Simulation summary

formula  symmetry  case  theory  remark  result
MgRh4Ge6  I-42m  neutral Rh vacancy, 33-atom cell  DFT (PBEsol)  -  density of states within about 0.4 eV of the Fermi level 0.296 states/eV per atom
W5AlN6  P3m1  -  GAM  -  density of states within about 0.4 eV of the Fermi level 0.575 states/eV per atom
Ba₆Pt₂Au  P3̄1m  substitutional La on the Ba site, 1 of 18 replaced  hybrid DFT (HSE06)  -  density of states within about 0.4 eV of the Fermi level 0.611 states/eV per atom
RuGa₂Al₆  P31m  -  DFT (PBEsol)  -  density of states within about 0.4 eV of the Fermi level 0.291 states/eV per atom
V₂W₃CN₄  P3m1  neutral vacancy on the N sublattice (site 3 of 4), 40-atom host supercell  DFT (PBEsol)  -  density of states within about 0.4 eV of the Fermi level 0.275 states/eV per atom
WAlO4  Cmmm  Sb substituting for W, 1 in 4  MS2  doubtful: the average over energy may be far from the value at the Fermi level itself, and can even change the other way  density of states within about 0.4 eV of the Fermi level 0.247 states/eV per atom
LaRuPd2Al4  R-3m  neutral Al interstitial, 32-atom cell  DFT (r2SCAN)  -  density of states within about 0.4 eV of the Fermi level 0.399 states/eV per atom
PdCuZnAl  P4mm  Ga substituting for Zn, 1 in 8  r2SCAN-L  -  density of states within about 0.4 eV of the Fermi level 0.276 states/eV per atom
TiNbAlN  P6̄m2  neutral vacancy on the Al sublattice (next to 6 Al and 6 Nb), 32-atom host supercell  HSE03  -  density of states within about 0.4 eV of the Fermi level 0.404 states/eV per atom
Y₄N₃  Pm3̄m  substitutional C on the N site, 1 of 24 replaced  DFT (PBEsol)  -  density of states within about 0.4 eV of the Fermi level 0.341 states/eV per atom
V₂W  I4/mmm  substitutional Cr on the vanadium site, 1 of 18 replaced  DFT (r2SCAN)  -  density of states within about 0.4 eV of the Fermi level 1.132 states/eV per atom
Sr2GeAsSb  P-1  Ga substituting for Ge, 1 in 6  SG4  -  density of states within about 0.4 eV of the Fermi level 0.203 states/eV per atom
Mn2Au3Al  P4mm  Ag substituting for Au (next to 4 Al, 1 Au and 5 Mn), 1 in 12  DFT (PBEsol)  -  density of states within about 0.4 eV of the Fermi level 0.573 states/eV per atom; spin polarisation near the Fermi level -44.60 %; net spin moment of the cell 31.78 μB; largest spin moment on one atom 3.938 μB
NaBa₂Ta₃O₉  P3̄m1  neutral vacancy on the O sublattice (5-fold site), 30-atom host supercell  DFT (PBEsol)  -  density of states within about 0.4 eV of the Fermi level 0.259 states/eV per atom
ScNiCu  I4mm  substitutional Mn on the Cu site, 1 of 9 replaced  hybrid DFT (HSE06)  doubtful: the cells may be in different spin or electronic states, so their differences needn't come from the stated change  density of states within about 0.4 eV of the Fermi level 0.340 states/eV per atom
Zr2Cu3Al  Fmmm  -  r2SCAN-L  -  density of states within about 0.4 eV of the Fermi level 0.603 states/eV per atom
CoPdGe₄  R3̄m  neutral Pd-on-Co antisite defect, 24-atom host supercell  DFT (PBEsol)  doubtful: it relaxed to a cell whose proportions differ from the given one's by over 8%  density of states within about 0.4 eV of the Fermi level 0.379 states/eV per atom
MgSc₅Cu₄Ni₂  Cm  -  DFT (PBEsol)  -  density of states within about 0.4 eV of the Fermi level 0.675 states/eV per atom; energy of mixing from MgSc5Cu6 and MgSc5Ni6 in the Immm structure 0.543 meV/atom
Au₃GaAl₂  P2₁/m  neutral vacancy on the Au sublattice (next to 3 Al, 3 Au and 3 Ga), 24-atom host supercell  HSEsol  -  density of states within about 0.4 eV of the Fermi level 0.246 states/eV per atom
Au3SnBiSb  Cmcm  -  AM05  -  density of states within about 0.4 eV of the Fermi level 0.435 states/eV per atom
Pt7Pd  Fm-3m  Ag substituting for Pt (next to 12 Pt), 1 in 28  DFT (r2SCAN)  -  density of states within about 0.4 eV of the Fermi level 1.461 states/eV per atom
TiTaC  R3m  substitutional Mo on the Ta site (site 1 of 2), 1 of 8 replaced  vdW-DF3-opt1  -  density of states within about 0.4 eV of the Fermi level 0.699 states/eV per atom
SnPb₂Si₃C₄Ge₂  P1  -  MS2  -  density of states within about 0.4 eV of the Fermi level 0.257 states/eV per atom
Ta5V5Si6  Amm2  neutral N interstitial, 32-atom cell  optPBE-vdW  -  density of states within about 0.4 eV of the Fermi level 0.641 states/eV per atom